Computed values

compound; symmetry; functional; remark; net magnetic moment μ [μB per atom]
cubic In2SnS4; #227; r²SCAN; -; 0.00
cubic Dy11Mn12C18; #217; r²SCAN; "4f moments left out; the magnetic order is undecided"; 0.07
orthorhombic CaNi2PdO6; #65; r²SCAN+U; -; 0.00
tetragonal Cu10HgZn4Ge4SiTe20; #82; HSE06; -; 0.00